Calculated properties

Ti4PtAg in P4/mmm | MACE-MPA-0 (machine-learned potential) | energy of formation -0.37 eV/atom
Pt5SiAs in P4/mmm, on the lattice of Ni5SiAs | DFT (r2SCAN) | density of states within about 0.2 eV of the Fermi level 0.326 states/eV per atom
SrTi2Pt2 in I4/mmm | MS1 | density of states within about 0.2 eV of the Fermi level 0.647 states/eV per atom
NaGaSSe in I2₁2₁2₁, no. 24 | DFT (r2SCAN) | volume 24.5 Å³/atom
Mg₂NbPd₃ in P4/mmm, no. 123, +2% (100) biaxial strain, out-of-plane dimension fixed | N12 | density of states within about 0.2 eV of the Fermi level 0.448 states/eV per atom | mean in-plane stress, positive in tension 5.263 GPa
SnHfSi₂O₈ in C2/m, no. 12 | DFT-PBEsol | bulk modulus 249 GPa
VHg2 in I4/mmm | DFT (r2SCAN) (remark: doubtful: it relaxed to a cell whose proportions differ from the given one's by over 8%) | volume 19.7 Å³/atom
PbGeSi₄ in Cm, no. 8 | PET-OMat-S (machine-learned potential) | volume 23.8 Å³/atom
BaMgB2O5 in C2, -1% biaxial strain in the (100) plane | hybrid DFT (HSE06) | lowest optical phonon at the zone centre (negative if imaginary) 108.9 cm⁻¹
2H-tungsten disulphide in P6₃/mmc, no. 194, shear strain of +6.75% between the [0001] and [1-100] directions | rVV10 | lowest optical phonon at the zone centre (negative if imaginary) 16.19 cm⁻¹
Ca₂TaNO₃ in Cmcm, no. 63, in the Sr₂TaNO₃ lattice | hybrid DFT (HSE06) | calculated band gap 1.93 eV
TiTa2Si2C5 in P3m1 | HSEsol | calculated band gap 0.00 eV